1. Na3HfV2S6 [No. 12]: DFT-r2SCAN m* of holes at 4° from the a-axis 3.1 mₑ, hole eff. mass (b direction) 3.6 mₑ, hole effective mass at 4° from the normal to the ab plane 6.4 mₑ
2. UTeO6 [No. 14]: DFT-r2SCAN effective hole mass 23° away from the [101] direction 1.6 mₑ, hole eff. mass (b direction) 1.8 mₑ, effective hole mass 13° away from the [10−1] direction 2.1 mₑ
3. NaPmTe2 [No. 166]: r²SCAN+rVV10 hole effective mass in the ab plane 0.45 mₑ, effective mass of holes in the c direction 1.6 mₑ
4. In2ZrI6 [R-3]: r²SCAN+rVV10 hole effective mass in the ab plane 0.59 mₑ, effective mass of holes in the c direction 11 mₑ
5. SrCaAt4 [No. 10]: r²SCAN+rVV10 a-axis hole mass m_h,a 0.36 mₑ, effective mass of holes in the c direction 1.5 mₑ, hole eff. mass (b direction) 1.5 mₑ
6. ZnV4(PO4)6 [No. 2]: r²SCAN+U a-axis hole mass m_h,a 16 mₑ
7. C13H14N2O3 [No. 2]: r²SCAN+rVV10 a-axis hole mass m_h,a 1.0 mₑ, effective hole mass 8° away from the [01−1] direction 45 mₑ
8. Cs4PbO4 [No. 14]: r²SCAN+rVV10 effective hole mass 6° away from the [10−1] direction 2.2 mₑ, effective hole mass 7° away from the [101] direction 12 mₑ, hole eff. mass (b direction) 15 mₑ
9. Cs5NaCl6 [No. 12]: r²SCAN+rVV10 a-axis hole mass m_h,a 5.0 mₑ, m_h* (⊥ ab plane) 6.2 mₑ, hole eff. mass (b direction) 7.9 mₑ
10. RbScGeCl6 [No. 149]: r²SCAN+rVV10 hole effective mass in the ab plane 15 mₑ, effective mass of holes in the c direction 32 mₑ
11. Ba3ThSe5S2 [Imm2]: r²SCAN+rVV10 hole eff. mass (b direction) 0.70 mₑ, a-axis hole mass m_h,a 1.3 mₑ, effective mass of holes in the c direction 4.2 mₑ
12. Ge2WF8 [No. 2]: r²SCAN+U+rVV10 m_h* (12° from b*) 14 mₑ, m_h* (24° from a*) 49 mₑ
13. Ba2Cu(BO3)2 [C2/m]: DFT-r2SCAN hole eff. mass (b direction) 2.8 mₑ
14. orthorhombic Sb2Se3 [Pnma]: r²SCAN+rVV10 hole eff. mass (b direction) 0.43 mₑ, a-axis hole mass m_h,a 0.96 mₑ, effective mass of holes in the c direction 1.5 mₑ
15. C18H13Br3N2O [No. 2]: r²SCAN+rVV10 effective hole mass 20° away from the [11−1] direction 12 mₑ, effective hole mass 5° away from the [1−11] direction 16 mₑ, effective hole mass 7° away from the [011] direction 44 mₑ
16. RbAg2CeCl8 [P-1]: r²SCAN+rVV10 m* of holes at 4° from the a-axis 1.5 mₑ, effective hole mass 16° away from the [111] direction 19 mₑ
17. C18H18GeSn [P-1]: r²SCAN+rVV10 m_h* (10° from b) 5.2 mₑ, effective hole mass 7° away from the [1−11] direction 15 mₑ, effective hole mass 11° away from the [10−1] direction 25 mₑ
18. Rb2Ni3Se4 [No. 69]: r²SCAN+rVV10 hole eff. mass (b direction) 0.99 mₑ, a-axis hole mass m_h,a 1.0 mₑ, effective mass of holes in the c direction 36 mₑ
19. CuAlGeS4 [No. 82]: DFT-r2SCAN hole effective mass in the ab plane 1.7 mₑ, effective mass of holes in the c direction 2.9 mₑ
20. Sr3AcFe2O8 [Amm2]: r²SCAN+U hole eff. mass (b direction) 0.77 mₑ, a-axis hole mass m_h,a 0.95 mₑ, effective mass of holes in the c direction 2.9 mₑ
21. Ba4Nb2TcO12 [No. 160]: DFT-r2SCAN hole effective mass in the ab plane 5.8 mₑ
22. KAlGe2O6 [No. 15]: DFT-r2SCAN m_h* (6° from a*) 4.0 mₑ, hole effective mass at 6° from the c axis 10 mₑ, hole eff. mass (b direction) 11 mₑ
23. Na3IrO4 [No. 65]: DFT-r2SCAN hole eff. mass (b direction) 2.3 mₑ, effective mass of holes in the c direction 2.9 mₑ, a-axis hole mass m_h,a 3.9 mₑ
24. Na4BaP2 [No. 166]: r²SCAN+rVV10 hole effective mass in the ab plane 1.8 mₑ, effective mass of holes in the c direction 0.59 mₑ
25. RbPbSbO4 [P21/m]: DFT-r2SCAN hole eff. mass (b direction) 5.1 mₑ, effective hole mass 3° away from the [10−1] direction 21 mₑ, effective hole mass 8° away from the [101] direction 32 mₑ
26. YScOSe2 [No. 129]: DFT-r2SCAN hole effective mass in the ab plane 0.66 mₑ, effective mass of holes in the c direction 11 mₑ
27. WF5 [C2/c]: r²SCAN+U+rVV10 hole effective mass at 4° from the c axis 3.4 mₑ, hole eff. mass (b direction) 12 mₑ, m_h* (4° from a*) 32 mₑ
28. CsLiPuO3 [No. 11]: DFT-r2SCAN hole eff. mass (b direction) 0.81 mₑ, hole effective mass along [101] 42 mₑ
29. Cs2KCdF5 [No. 71]: DFT-r2SCAN a-axis hole mass m_h,a 0.67 mₑ
30. C15H12AgN3O3S [No. 2]: r²SCAN+rVV10 effective hole mass 20° away from the [011] direction 8.7 mₑ, m_h* (12° from a*) 20 mₑ, m_h* (15° from b) 33 mₑ
31. C16H12N4O4Zn [No. 15]: r²SCAN+rVV10 m_h* (9° from a*) 2.2 mₑ, hole effective mass at 9° from the c axis 8.5 mₑ, hole eff. mass (b direction) 26 mₑ
32. zirconium titanate (ZrTiO4) [No. 88]: DFT-r2SCAN hole effective mass in the ab plane 1.9 mₑ, effective mass of holes in the c direction 4.0 mₑ